Computed values

r²SCAN+D3(BJ) predicts that Pd3Se2Te8Ti2 (P3m1) has a density of states within about 0.4 eV of the Fermi energy of 0.569 states/eV per atom. optB88-vdW gives In6NiRh5 (P2/m) a density of states within about 0.4 eV of the Fermi energy of 0.446 states/eV per atom. HSE gives a neutral Ba interstitial in AuBa2Ca (R3m) (cell size N_atoms = 28) (remark: doubtful: the cell, or its vacuum, may be too small for this result) a density of states within about 0.4 eV of the Fermi energy of 0.947 states/eV per atom. r²SCAN+SOC gives a substitutional Pt impurity at the Pd site (4-fold site) in Ba2Pd3Sb4Y (C222) (on 1 of 9 sublattice sites) a density of states within about 0.4 eV of the Fermi energy of 0.355 states/eV per atom. LDA gives a neutral Sn-on-Ge antisite (site 2 of 6) in Ge3Sn2 (Cm) (cell size N_atoms = 30) a density of states within about 0.4 eV of the Fermi energy of 0.068 states/eV per atom. r²SCAN predicts that a substitutional Ru impurity at the Si site (site 3 of 3) in Fe11Si5 (Pm-3m) (on 1 of 10 sublattice sites) has a density of states within about 0.4 eV of the Fermi energy of 0.647 states/eV per atom, a spin polarization around the Fermi energy of -36.94 %, a net spin magnetic moment per cell of 51.18 μ_B and a maximum atom-resolved spin moment of 2.813 μ_B. GGA-PBEsol gives B2CRh2U (Fmmm) a density of states within about 0.4 eV of the Fermi energy of 1.058 states/eV per atom, a spin polarization around the Fermi energy of 57.55 %, a G_H of 65.13 GPa, an E_Hill of 179.4 GPa, a maximum atom-resolved spin moment of 1.535 μ_B and a ν_H of 0.378. GGA-PBEsol gives a substitutional Pb impurity at the As site (site 2 of 3) in As4La2Rh3V (C222) (on 1 of 12 sublattice sites) (remark: doubtful: it relaxed to a cell whose proportions differ from the given one's by over 8%) a density of states within about 0.4 eV of the Fermi energy of 0.580 states/eV per atom, a spin polarization around the Fermi energy of 13.33 %, a net spin magnetic moment per cell of 5.069 μ_B and a maximum atom-resolved spin moment of 1.550 μ_B. MS0 gives TaW3S4Se4 (Pmm2) a density of states within about 0.4 eV of the Fermi energy of 0.278 states/eV per atom. r²SCAN predicts that a substitutional Ga impurity at the Al site (site 4 of 4) in Al9Hf2Sc (P4/mmm) (on 1 of 36 sublattice sites) has a density of states within about 0.4 eV of the Fermi energy of 0.346 states/eV per atom. r²SCAN gives As at a substitutional site in face-centered tetragonal In (on 1 of 32 sublattice sites) a density of states within about 0.4 eV of the Fermi energy of 0.403 states/eV per atom. GGA-PBEsol predicts that AgCo4CuSn8 (C2/m) has a density of states within about 0.4 eV of the Fermi energy of 0.606 states/eV per atom and a mixing energy relative to Co2CuSn4 and Co2AgSn4 in the R-3m structure of 6.841 meV atom⁻¹.